Compound & Symmetry & Case & Theory & Calculated smallest direct gap [eV] & experiment \\
\hline
CuPt-ordered Ga2PAs & R3m & at 1 GPa & HSE06@PBE & 1.863 & GaP0.5As0.5 (alloy, F-43m): smallest direct gap = 2.04 eV (polycrystal, 1e+17 carriers per cm³, 300 K, electroreflectance) \\